DFT results

Task: estimate the r2SCAN result for a Cr-on-Ti substitution (CrTi) in Ti2CN [I4_1/amd, No. 141] (ordered phase of the alloy) (remark: not checked against measurements).
Answer: solution energy of Cr relative to bulk Cr and bulk Ti 2.41 eV

Q: What does RPBE on r2SCAN geometries give for a Pd-on-Al substitution (PdAl) in TiAlN2 (titanium aluminum nitride) [I4_1/amd, No. 141] (ordered phase of the alloy) (remark: not checked against measurements)?
A: The solution energy of Pd relative to bulk Pd and bulk Al is 4.38 eV.

Task: estimate the RPBE on r2SCAN geometries result for Pd on W's site in WSi2 [I4/mmm] (remark: not checked against measurements; may not be converged with the cell's size).
Answer: solution energy of Pd relative to bulk Pd and bulk W 1.74 eV

Q: What does optB86b-vdW on r2SCAN geometries give for a Zn-on-Si substitution (ZnSi) in TiSi (titanium silicide) [Pnma, No. 62] (remark: not checked against measurements)?
A: The solution energy of Zn relative to bulk Zn and bulk Si is 1.13 eV.

Q: What does RPBE on r2SCAN geometries give for Nb on Ti's site in Ti2AlN [P63/mmc] (remark: not checked against measurements)?
A: The solution energy of Nb relative to bulk Nb and bulk Ti is 0.78 eV.

Q: What does optB86b-vdW on r2SCAN geometries give for Li on Al's site in ScAl [Pm-3m] (remark: not checked against measurements)?
A: The solution energy of Li relative to bulk Li and bulk Al is 0.54 eV.

Q: What does optB86b-vdW on r2SCAN geometries give for the Rh interstitial (Rh_{i}) in TaSi2 (tantalum silicide) [P6_222, No. 180] (remark: not checked against measurements)?
A: The Rh defect formation energy (reference: elemental bulk Rh) is 2.15 eV.

Q: What does r2SCAN+rVV10 give for one CO2 molecule in amorphous As2Se3 (at one cell's lowest site, centred 2.37 Å from the nearest atom of the undisturbed glass, closest contact O to As 2.97 Å) (remark: not checked against measurements; a learned potential made the glass)?
A: The E_sol (vs. free gas, < 0 if bound) is -0.09 eV and the zero-point vibrational energy (ZPVE) correction to the solution energy is 0.02 eV.

Task: estimate the r2SCAN result for Be on Si's site in MoSi2 [I4/mmm] (rich limits set by the pure elements or spontaneous vacancies, ignoring other compounds) (remark: not checked against measurements; may not be converged with the cell's size).
Answer: solution energy of Be under Mo-rich conditions, relative to bulk Be -0.24 eV and solution energy of Be under Si-rich conditions, relative to bulk Be 0.47 eV

Q: What does PBEsol on r2SCAN geometries give for interstitially incorporated Co in amorphous Hf2Si2O5N2 (charge state q = 0, lowest-energy site per supercell, averaged over supercells) (remark: not checked against measurements; a learned potential made the glass; an electronic state is unsure)?
A: The formation energy in the Co-rich limit (bulk Co reference) is 1.89 eV and the solution energy relative to an isolated Co atom is -3.93 eV.

Task: estimate the r2SCAN result for an extra Ta atom in fluorosilicate glass (SiOF) with 7% F (charge state +1, EF at midgap, averaged over the lowest-energy site of each cell) (remark: not checked against measurements; the glass is a bond-switching model).
Answer: formation energy in the Ta-rich limit (bulk Ta reference) 3.83 eV and solution energy relative to an isolated Ta atom -4.08 eV

Task: estimate the DD-PBE0 on r2SCAN geometries result for an extra rhodium atom in a borosilicate glass with four B to 15 Si atoms (charge state +3, EF at midgap, averaged over the lowest-energy site of each cell) (remark: not checked against measurements; the glass is a bond-switching model).
Answer: solution energy relative to an isolated Rh atom 5.15 eV

Task: estimate the r2SCAN+rVV10 result for one triplet O2 molecule in amorphous La2Si2O7 (at one cell's lowest site, centred 1.63 Å from the nearest atom of the undisturbed glass, closest contact O to O 2.64 Å) (remark: not checked against measurements; a learned potential made the glass; bonds of the glass change; the search can miss sites where the gas takes an electron or reacts).
Answer: E_sol (vs. free gas, < 0 if bound) 0.45 eV and zero-point vibrational energy (ZPVE) correction to the solution energy 0.04 eV

Q: What does PBEsol on rescaled r2SCAN geometries give for F at a vacancy trap on the N sublattice of Ta4N3 (tantalum nitride) [I4/mmm, No. 139] (lowest-energy N site, F coordinated by 5 Ta and 4 N, vacancy formation energy included, F referenced to F2 gas and N to the pure element) (remark: not checked against measurements)?
A: The energy of solution ΔE_sol (ZPE not included) is 1.23 eV and the solution energy E_sol with r²SCAN ZPE is 1.26 eV.

Task: estimate the PBEsol on rescaled r2SCAN geometries result for the C interstitial (C_{i}) in W [Pm-3n, No. 223] (C in its ground-state site, adjacent to 5 W, carbon reference state: diamond) (remark: the same calculation in r2SCAN missed its lab check on heats of solution).
Answer: energy of solution ΔE_sol (ZPE not included) 1.80 eV

Task: estimate the r2SCAN result for interstitially incorporated Nb in amorphous W36Si14N50 (relaxed from the largest voids, site-averaged) (remark: not checked against measurements; a learned potential made the glass).
Answer: formation energy in the Nb-rich limit (bulk Nb reference) -1.09 eV